Computed values

crystal, system, method, remark, minimum hydrogen ion kinetic energy to reach the recoil threshold for any stable defect [eV], minimum helium ion kinetic energy to reach the recoil threshold for any stable defect [eV], minimum boron ion kinetic energy to reach the recoil threshold for any stable defect [eV], minimum fluorine ion kinetic energy to reach the recoil threshold for any stable defect [eV], minimum argon ion kinetic energy to reach the recoil threshold for any stable defect [eV], minimum arsenic ion kinetic energy to reach the recoil threshold for any stable defect [eV]
ZnGaInO₄, "primary O recoil, layered Ga/Zn-ordered phase, b < a < c, coordinated to 1 Ga + 3 In, 182 atoms, T = 0 K, direction about 3° from [010] at 43° to the closest bond, passing 0.2 Å from the O atom 3.3 Å along the path", r2SCAN molecular dynamics, "this method missed its lab check in oxides; may be off, as a trajectory didn't conserve energy well; may depend on the k-points and the cell's size; from the kinematics of one head-on collision with a free atom", 67.3, 23.4, 15.6, 15.1, 18.4, 25.9